DFT results

We ran r2SCAN with semicore states on an In atom (bonded to 6 O at 2.11 to 2.41 Å) in amorphous InGaZnO4 (quenched sample no. 3, free of defects) (remark: such values missed their lab check, which had only other elements; a learned potential made the glass; the sign means little, as η is near 1) and found that its ¹¹⁵In quadrupole coupling C_Q (eQV_zz/h) is 234 MHz.

We ran harmonic transition-state theory on RPBE//rev-vdW-DF2 on the reaction BHN(CH3)2* → BN(CH3)2* + H* on W(110) and found that its decadic logarithm of the forward rate coefficient in s⁻¹ at 200 °C is 9.9, its decadic logarithm of the forward rate coefficient in s⁻¹ at 300 °C is 10.5, its decadic logarithm of the forward rate coefficient in s⁻¹ at 400 °C is 11.0 and its log10 of the backward rate constant in site⁻¹ s⁻¹ at 300 °C and unit coverages is 9.0.

When the band of the bend of NH bonded to two Si (the lower in wavenumber of 2 such; one mode per cell) at the reacting site before the step N-H* + Hf(NEtMe)4 → N-Hf(NEtMe)3* + HNEtMe on (0001) face of beta-Si3N4 carrying 6.0 NH2 sites and 6.0 NH sites per nm² (1.5 nm² surface cell) is calculated with PBEsol (remark: not checked against measurements), the IR intensity per cell with the field normal to the surface is 3.5 km/mol.

When W at the (11-22)[1-100] symmetric tilt grain boundary in hcp Ru (one solute atom per 0.95 nm²) is calculated with RPBE (remark: only its sign in r2SCAN was checked against measurements), the Rice-Wang ΔW_sep per solute, no solute migration to a better surface site after cleavage (< 0 embrittling) is 0.53 eV.

We ran r2SCAN-D4//ωB97X-D3(BJ) on gaseous OBr2 (name: oxygen dibromide) and found that its adiabatic ionization energy (AIE) is 9.79 eV.

When the reaction Cl* + BuSH → SBu* + HCl (BuSH = butanethiol) on chlorinated (-111) face of monoclinic-phase HfO2 with 2.3 singly coordinated and 6.9 bridging Cl ligands per nm² (surface cell area 1.31 nm²) is calculated with r2SCAN+rVV10 (remark: includes the strain of a crowded layer), the length of the new S-Hf bond in the product is 2.49 Å.

When solid Zr(C13H15)(C7H7) (C13H15 has SMILES CC(C)(C)[c-]1ccc2ccccc21, C7H7 has SMILES C1=CC=C[CH-]C=C1) (P21/c molecular crystal with 4 formula units in the primitive unit cell) is calculated with rev-vdW-DF2, the crystal density is 1.492 g/cm^3 and the lattice parameter (unique axis) is 11.282 Å.

When an O atom (bonded to 2 In and 2 Zn; 2.98 Å from the defect) at an O vacancy (charge 0; the missing O was bonded to 2 In and 1 Zn; nearest metals In at 1.7 Å, Zn at 1.7 Å, In at 1.8 Å, Zn at 3.4 Å and Zn at 3.5 Å) in indium zinc oxide (amorphous, 1 In per 1 Zn) is calculated with LAK on r2SCAN geometries (remark: such values missed their lab check; a learned potential made the glass), the C_Q(¹⁷O) is 1.42 MHz.

When a T-phase (P42/nmc) ZrO2 (101) film with 5 layers of metal ions and vacuum on both sides (indexed in a 3.6 × 3.6 × 5.2 Å basis, double-sided HCl adsorption, 1 per side per 45 Å² cell) is calculated with r2SCAN+rVV10 (remark: not checked against measurements; sensitive to the arrangement of H; the k-mesh can miss a band edge), the ionisation potential averaged over the two faces is 7.66 eV, the electron affinity referenced to the mean vacuum level of the two surfaces is 3.41 eV and the theoretical band gap Eg (counting any surface states) is 4.2 eV.

We ran rev-vdW-DF2 on the band of the O-H stretch of OH bonded to Si (2 modes per cell) at the reacting site before the step O-H* + Hf(MeCp)2Me(OMe) → O-Hf(MeCp)2(OMe)* + CH4 on α-cristobalite SiO2(101) with 4.9 single silanols per nm² (1.6 nm² cell) (remark: such values missed their lab check in r2SCAN+rVV10) and found that its ω_harm (intensity-weighted mean) is 3622 cm^-1.

When a Zn atom (bonded to 5 O; 2.91 Å from the defect) at interstitial H (charge -1; as a hydroxyl; nearest metals Ga at 2.3 Å, Ga at 2.8 Å, In at 2.9 Å, Zn at 2.9 Å and In at 3.3 Å) in amorphous In-Ga-Zn oxide (In:Ga:Zn = 2:2:1) is calculated with r2SCAN (remark: not checked against measurements; a learned potential made the glass; metals trap two of the electrons, and in HSE06 such forms are almost never as stable as charge +1; includes a lasting rearrangement of the glass; without the cell's charged background, about 0.2 eV higher per unit of positive charge; with the core hole its sign may differ), the initial-state chemical shift of the Zn 1s binding energy from its mean in the defect-free film is 0.10 eV and the initial-state Zn 1s core-level binding energy shift relative to the same atom in the defect-free structure is 0.47 eV.

We ran PBEsol on r2SCAN+rVV10 geometries on a freestanding HfO2 membrane with (001) faces and 6 cation layers, derived from the polar oIII polymorph (Pca2_1) (polarization along c, 1×2 surface cell, positive and negative polar surfaces bearing 2 OH⁻ and 2 H⁺ respectively, Dy-doped (2 on Hf sites, with 1 O vacancy, per 52 Å² cell), dopants in the surface cation layer on the positive side) (remark: not checked against measurements; includes a lasting rearrangement of the host) and found that its solution energy (taking up bixbyite Dy2O3 and giving off monoclinic HfO2) is -0.271 eV per Dy.

When an O atom (bonded to 3 Ga at 1.86 to 1.99 Å) in a-InGaZnO (In:Ga:Zn = 1:4:1) (quenched sample no. 1, free of defects) is calculated with LAK on r2SCAN geometries (remark: such values missed their lab check; a learned potential made the glass), the C_Q(¹⁷O) is 5.90 MHz.

When a Ga atom (neighbours O at 1.84, 1.92, 1.98 and 2.12 Å; nearest metal Zn at 2.67 Å; 1.59 Å from the defect) at an O vacancy (charge +1; the missing O was bonded to 1 Ga and 2 Zn; nearest metals Ga at 1.6 Å, Zn at 1.6 Å, Zn at 2.5 Å, Ga at 3.3 Å and Ga at 3.3 Å) in amorphous Ga-Zn oxide (Ga:Zn = 1:1) is calculated with LAK on r2SCAN geometries (remark: a learned potential made the glass; this form is never the stable one in HSE06), the s-channel spin population in the atom's projector augmented-wave sphere is 0.066 electrons, the α minus β p-electron population in the atom's PAW sphere is 0.064 electrons and the d-projected spin population within the atomic PAW sphere is 0.012 electrons.

When dissociative electron attachment to gas-phase GaClBr2 yielding Br⁻ and GaClBr is calculated with r2SCAN-D4//ωB97X-D3(BJ) (remark: not checked against measurements), the thermochemical reaction threshold ΔE(0 K) is 0.17 eV.

When H2 adsorbed on amorphous WO3 with 4.1 OH per nm² (a model of tungsten's native oxide), carrying the product of O-H* + Ru(EtCp)2 → O-Ru(EtCp)* + EtCpH (10 Pa gas pressure, 1.46 nm² cell) is calculated with transition-state theory on HSE06-D3(BJ)//r2SCAN+rVV10 (remark: not checked against measurements; one patch of a glass that a learned potential made), the log10 of the equilibrium fractional coverage of the molecular (non-dissociated) precursor state at 250 °C, ignoring its reactions is -6.7.

When Ia-3 In2O3 containing 1.9×10²¹ F atoms/cm³ in place of 4.17% of the O atoms (periodic neutral impurities, r2SCAN lattice of the undoped host, spin-orbit coupling neglected) is calculated with LAK on r2SCAN geometries (remark: not checked against measurements), the host-core-aligned shift of the valence band maximum (VBM) with doping is -0.050 eV, the spectral weight PKm(k) of the valence band edge state is 96 %, the VBM weight on F is 0.1 %, the EC(doped) − EC(undoped) with the host cores aligned is -0.126 eV, the band-unfolding weight of the CBM state is 99 % and the F contribution to the conduction band minimum is 0.7 %.

When surface-bound HCHO on silicon-terminated C54-TiSi2(111) is calculated with rev-vdW-DF2 (remark: this method missed its lab check on binding energies), the adsorption Gibbs free energy ΔG_ads(T, p) at T = 200 °C and p = 10 Pa, harmonic approximation is -0.21 eV, the adsorption Gibbs free energy ΔG_ads(T, p) at T = 300 °C and p = 10 Pa, harmonic approximation is 0.05 eV and the adsorption Gibbs free energy ΔG_ads(T, p) at T = 400 °C and p = 10 Pa, harmonic approximation is 0.31 eV.

We ran r2SCAN+rVV10 on C2H6 on NH-terminated TiN(111), with 1 ML NH in the next-layer N sites (associative (non-dissociative) adsorption at 1.08 nm⁻²) (remark: an idealized termination) and found that its total Bader charge summed over the adsorbate atoms, net of nuclear charge is -0.01 e and its work function change upon adsorption is 0.01 eV.

When the fourth transition state in the aqueous cleavage of the Si-O bond of Si(OH)2(O⁻)-OSiH3 (a cluster model of SiO2 in an alkali) by water (helped by H3PO4) (3 further explicit waters, etchant at 1 mol/L, associative path; at this point: Si-O breaks) is calculated with ωB97M-V/SMD//B3LYP-D4, the Wiberg bond order (WBO) of the silicon–oxygen bond to the leaving group is 0.21, the IAO-derived charge of the silicon center is 1.90 e and the IAO partial charge of the leaving oxygen atom is -0.87 e.

When the reaction Si-CH3 + H2 → Si-H + CH4 of one molecule with one Si-CH3 bond in OSG network (SiCOH) of composition Si30C10O55H30 with a third as many CH3 groups as silicon atoms (bare network before the molecule enters, at one typical 1.83 Å bond between the target Si center with 3 O and 1 C ligands and a leaving C connected to 3 H and 1 Si at 109, 111 and 113 degrees to that bond) is calculated with r2SCAN+rVV10 (remark: the glass is a bond-switching model), the q_Bader(attacked Si) is 3.15 e and the QTAIM charge of the leaving C atom is -0.81 e.

We ran ωB97M-V//ωB97X-D3(BJ) (ωB97X-V for some structures) on the gas-phase protolysis Ni(tmeda)Cl2 + HCOOH → Ni(tmeda)(HCOO)Cl + HCl (tmeda: tetramethylethylenediamine) (remark: this method missed its lab check on transition metals' reaction enthalpies) and found that its ΔH of reaction at 298 K is 16.4 kJ/mol, its ΔGr at 1 bar and 100 °C is 26.5 kJ/mol, its ΔGr at 1 bar and 200 °C is 29.0 kJ/mol, its ΔGr at 1 bar and 300 °C is 31.3 kJ/mol and its ΔGr at 1 bar and 400 °C is 33.5 kJ/mol.

When a surface Si atom (bonded to H and 2 Si, and to C of the adsorbate; 1.4 Å below the adsorbate-free surface's top heavy atom) beside reacted CO (inserted into a surface Si-Si bond) on Si(100)-(2×1) with one OH and one H coadsorbed on each dimer in a non-alternating arrangement along the row (adsorbed at a surface density of 0.85 × 10¹⁴ per cm²) is calculated with HSE06 ΔSCF on r2SCAN+rVV10 geometries (remark: other products may be lower), the Si 2p3/2 binding energy (referenced to the vacuum level of the adsorbate-free surface, calibrated to one measured line) is 104.03 eV and the ΔEB(Si 2p3/2) relative to the substrate line is 0.35 eV.

We ran B2GP-PLYP-D3(BJ)//ωB97X-D3(BJ) on the gas-phase dissociative ionization e⁻ + Sn(iPr)(NMe2) → Sn(NMe2)⁺ + iPr + 2 e⁻ (remark: not checked against measurements) and found that its thermochemical reaction threshold ΔE(0 K) is 8.31 eV.